Computed values

We ran a calculation of effective masses (r2SCAN on HSE06's structure, without spin-orbit coupling) on HfO6TaY [Pc] and found that its vertical energy spacing from the valence band edge to the next band below is 0.38 eV, its smallest vertical gap to the next band up among states near the conduction band edge is 0.15 eV, its minimum splitting between the top two valence bands near the VBM is 0.24 eV, its abs(E_c↑ − E_c↓) is 0.00 eV and its depth of the highest opposite-spin valence state below the valence band maximum is 0.00 eV. We ran r²SCAN on Br6CdGa2I2 [P-3] and found that its vertical energy spacing from the valence band edge to the next band below is 0.95 eV, its smallest vertical gap to the next band up among states near the conduction band edge is 1.11 eV, its minimum splitting between the top two valence bands near the VBM is 0.54 eV and its r2SCAN mean in-plane electron effective mass m_e* is 0.39 m_e. We ran r2SCAN+rVV10 on CsCd2AsI2 [P-4m2] and found that its vertical energy spacing from the valence band edge to the next band below is 0.49 eV, its smallest vertical gap to the next band up among states near the conduction band edge is 1.42 eV, its minimum splitting between the top two valence bands near the VBM is 0.17 eV, its abs(E_c↑ − E_c↓) is 0.00 eV and its depth of the highest opposite-spin valence state below the valence band maximum is 0.00 eV. When BrGaP [P-3m1] is calculated with r2SCAN+rVV10, the vertical energy spacing from the valence band edge to the next band below is 0.00 eV, the smallest vertical gap to the next band up among states near the conduction band edge is 1.01 eV, the minimum splitting between the top two valence bands near the VBM is 0.00 eV, the abs(E_c↑ − E_c↓) is 0.00 eV, the depth of the highest opposite-spin valence state below the valence band maximum is 0.00 eV and the electron effective mass averaged in the layer plane is 0.16 m_e. We ran r2SCAN+rVV10 on ordered Mg0.5Zn0.5O2H2 [P-3m1] and found that its vertical energy spacing from the valence band edge to the next band below is 0.00 eV, its smallest vertical gap to the next band up among states near the conduction band edge is 1.94 eV, its minimum splitting between the top two valence bands near the VBM is 0.00 eV and its mean valence-band hole mass parallel to the layers is 2.17 m_e.